monoclinic Al2 In3 N8 Sc3 (#5), Cd(Sc) (site 3 of 3), 1 in 6
functional: r2SCAN
lattice constant a: 6.411 Å
b: 12.90 Å
unit-cell parameter c: 5.445 Å
mean dopant–neighbour distance over the 6 closest atoms: 2.321 Å
atomic volume change ΔΩ/Ω_0: 1.322 %

tetragonal Ga1 La1 Rh1 (#129)
functional: r2SCAN
lattice constant a: 4.334 Å
unit-cell parameter c: 7.186 Å

monoclinic double perovskite Sr₂CaMoO₆, K(Sr), 1 in 8
functional: r2SCAN
lattice constant a: 5.796 Å
b: 5.871 Å
unit-cell parameter c: 9.990 Å
mean dopant–neighbour distance over the 8 closest atoms: 2.864 Å
atomic volume change ΔΩ/Ω_0: 0.823 %

cubic As3 Bi1 Ga4 (#215), Se(As), 1 in 12
functional: r2SCAN
lattice constant a: 5.866 Å
mean dopant–neighbour distance over the 4 closest atoms: 2.613 Å
atomic volume change ΔΩ/Ω_0: 1.310 %

monoclinic Mo1 S1 Te3 W1 (#11)
functional: r²SCAN+rVV10
lattice constant a: 5.959 Å
b: 3.451 Å
unit-cell parameter c: 14.07 Å
crystallographic density D_x: 7.979 g cm⁻³
mean NN distance: 2.563 Å
β (conventional cell): 91.99 °

tetragonal B2 La1 N1 Rh2 (#139), Cl(N), 1 in 5
functional: r2SCAN
lattice constant a: 3.910 Å
unit-cell parameter c: 10.34 Å
mean dopant–neighbour distance over the 2 closest atoms: 2.347 Å
atomic volume change ΔΩ/Ω_0: 4.755 %

GaAl2Sb3 (P2), Si substituting for Al (site 1 of 3), 1 in 8
functional: r2SCAN
lattice constant a: 6.199 Å
b: 6.195 Å
unit-cell parameter c: 9.672 Å
mean dopant–neighbour distance over the 4 closest atoms: 2.644 Å
atomic volume change ΔΩ/Ω_0: 0.227 %

orthorhombic Cs1 Cu1 S4 (#19), Sb(S) (next to 1 Cu and 1 S), 1 in 32
functional: PBEsol
lattice constant a: 5.192 Å
b: 8.821 Å
unit-cell parameter c: 13.56 Å
mean dopant–neighbour distance over the 2 closest atoms: 2.463 Å
atomic volume change ΔΩ/Ω_0: 1.657 %

tetragonal Ge2 Mg1 Pd1 Sr1 (#119), In(Pd), 1 in 5
functional: r2SCAN
lattice constant a: 4.361 Å
unit-cell parameter c: 11.23 Å
mean dopant–neighbour distance over the 4 closest atoms: 2.782 Å
atomic volume change ΔΩ/Ω_0: 2.746 %

hexagonal perovskite Ba₅Ta₄O₁₅, Ir(Ta) (3-fold site), 1 in 4
functional: r2SCAN
lattice constant a: 5.775 Å
unit-cell parameter c: 11.81 Å
mean dopant–neighbour distance over the 3 closest atoms: 1.885 Å
atomic volume change ΔΩ/Ω_0: -1.155 %

orthorhombic Fe1 Ga1 Ge1 (#70)
functional: PBEsol
lattice constant a: 4.729 Å
b: 8.543 Å
unit-cell parameter c: 16.37 Å

Ba1 Pd1 Te1, (110)-oriented slab, about 11 Å thick (on the ordered crystal's own axes)
functional: PBEsol
lattice constant a: 6.494 Å
b: 16.11 Å
mean NN distance: 2.840 Å
thickness t measured between outermost atomic centres: 10.08 Å

orthorhombic Al5 Ir6 Zr1 (#65)
functional: r2SCAN
lattice constant a: 4.182 Å
b: 12.57 Å
unit-cell parameter c: 6.525 Å
crystallographic density D_x: 13.36 g cm⁻³
mean NN distance: 2.606 Å
minimum atomic pair distance r_min: 2.586 Å

orthorhombic Au1 Sb5 Sn4 (#69)
functional: r2SCAN
lattice constant a: 6.053 Å
b: 6.072 Å
unit-cell parameter c: 30.16 Å
crystallographic density D_x: 7.675 g cm⁻³
mean NN distance: 2.941 Å
average nearest-neighbor distance around Au (CN = 6): 2.944 Å

BaNiO3 (P63mc), Sc substituting for Ba, 1 in 6
functional: PBEsol
lattice constant a: 5.518 Å
unit-cell parameter c: 4.831 Å
atomic volume change ΔΩ/Ω_0: -1.647 %

trigonal Fe2 Ga3 Pt1 U3 (#143), Cu(Fe) (next to 6 Ga and 3 U), 1 in 6
functional: PBEsol
remark: doubtful
lattice constant a: 6.625 Å
unit-cell parameter c: 3.981 Å
mean dopant–neighbour distance over the 9 closest atoms: 2.657 Å
atomic volume change ΔΩ/Ω_0: 1.301 %